Computed values

## SrPd3Ge2 [#74]
r²SCAN results
R(450 nm): 43 %
R(550 nm): 51 %
R(633 nm): 46 %
R(650 nm): 45 %

## Sc4Mg3Cu [P4/mmm]
r²SCAN results
R(450 nm): 51 %
R(550 nm): 54 %
R(633 nm): 57 %
R(650 nm): 58 %

## ZrAuSn2 [#129]
r²SCAN results
R(450 nm): 57 %
R(550 nm): 60 %
R(633 nm): 61 %
R(650 nm): 60 %

## La2Pt4InSb3 [#115]
r²SCAN results
R(450 nm): 43 %
R(550 nm): 49 %
R(633 nm): 49 %
R(650 nm): 49 %

## PdGa2Al [#63]
r²SCAN results
R(450 nm): 70 %
R(550 nm): 67 %
R(633 nm): 64 %
R(650 nm): 64 %

## RbLi2Au2Sb2 [#166]
r2SCAN+rVV10 results
R(450 nm): 30 %
R(550 nm): 39 %
R(633 nm): 45 %
R(650 nm): 46 %

## Y2CuAu3Si4 [P-4m2]
r²SCAN results
R(450 nm): 53 %
R(550 nm): 55 %
R(633 nm): 55 %
R(650 nm): 53 %

## Mg3IrPd2Sn3 [#189]
r²SCAN results
R(450 nm): 45 %
R(550 nm): 56 %
R(633 nm): 58 %
R(650 nm): 58 %

## MgCu5In7 [#44]
r²SCAN results
R(450 nm): 78 %
R(550 nm): 79 %
R(633 nm): 81 %
R(650 nm): 81 %

## Zr4O [#221]
r²SCAN results
R(450 nm): 63 %
R(550 nm): 63 %
R(633 nm): 62 %
R(650 nm): 62 %

## NbV2Fe3 [#123]
r²SCAN results
R(450 nm): 52 %
R(550 nm): 49 %
R(633 nm): 54 %
R(650 nm): 56 %

## Zr4RhPt [#65]
r²SCAN results
R(450 nm): 55 %
R(550 nm): 60 %
R(633 nm): 64 %
R(650 nm): 64 %

## YTaPd6 [#123]
r²SCAN results
R(450 nm): 59 %
R(550 nm): 62 %
R(633 nm): 59 %
R(650 nm): 59 %

## TiCuAl2 [#123]
r²SCAN results
R(450 nm): 58 %
R(550 nm): 55 %
R(633 nm): 55 %
R(650 nm): 55 %

## Y4AuGa3 [Pmm2]
r²SCAN results
R(450 nm): 35 %
R(550 nm): 48 %
R(633 nm): 50 %
R(650 nm): 50 %

## La2PdGa4Al3 [#115]
r²SCAN results
R(450 nm): 57 %
R(550 nm): 63 %
R(633 nm): 66 %
R(650 nm): 66 %

## Y2MgRh5Ge2 [P4/mbm]
r²SCAN results
R(450 nm): 40 %
R(550 nm): 54 %
R(633 nm): 59 %
R(650 nm): 59 %

## Ca2Cu3Ge [#194]
r²SCAN results
R(450 nm): 54 %
R(550 nm): 49 %
R(633 nm): 52 %
R(650 nm): 54 %

## RhPtAgIn [#216]
r²SCAN results
R(450 nm): 53 %
R(550 nm): 53 %
R(633 nm): 55 %
R(650 nm): 56 %

## CaScIn [#194]
r²SCAN results
R(450 nm): 36 %
R(550 nm): 55 %
R(633 nm): 58 %
R(650 nm): 58 %

## YNi4ZnGa2 [#166]
r²SCAN results
R(450 nm): 52 %
R(550 nm): 58 %
R(633 nm): 61 %
R(650 nm): 62 %

## CoBe5 [F-43m]
r²SCAN results
R(450 nm): 43 %
R(550 nm): 49 %
R(633 nm): 44 %
R(650 nm): 44 %

## Pd6InGa [P4/mmm]
r²SCAN results
R(450 nm): 59 %
R(550 nm): 67 %
R(633 nm): 67 %
R(650 nm): 66 %

## Sc2MgAl [#123]
r²SCAN results
R(450 nm): 52 %
R(550 nm): 55 %
R(633 nm): 57 %
R(650 nm): 59 %

## AgSc2InTe4 [#63]
r2SCAN+rVV10 results
R(450 nm): 44 %
R(550 nm): 45 %
R(633 nm): 47 %
R(650 nm): 46 %

## YSc2Zn2 [#63]
r²SCAN results
R(450 nm): 48 %
R(550 nm): 51 %
R(633 nm): 51 %
R(650 nm): 52 %

## BaSrPd [#12]
r2SCAN+rVV10 results
R(450 nm): 38 %
R(550 nm): 42 %
R(633 nm): 48 %
R(650 nm): 50 %

## Mg5NiAu6 [#71]
r²SCAN results
R(450 nm): 76 %
R(550 nm): 77 %
R(633 nm): 77 %
R(650 nm): 77 %

## ZrNi4Au [#216]
r²SCAN results
R(450 nm): 46 %
R(550 nm): 60 %
R(633 nm): 67 %
R(650 nm): 67 %

## Cs2AgF4 [I4/mmm]
r²SCAN results
R(450 nm): 5 %
R(550 nm): 4 %
R(633 nm): 4 %
R(650 nm): 4 %

## TiCr2Mn [#216]
r²SCAN results
R(450 nm): 49 %
R(550 nm): 52 %
R(633 nm): 58 %
R(650 nm): 59 %

## Sr3MgZn8 [#160]
r²SCAN results
R(450 nm): 73 %
R(550 nm): 73 %
R(633 nm): 75 %
R(650 nm): 74 %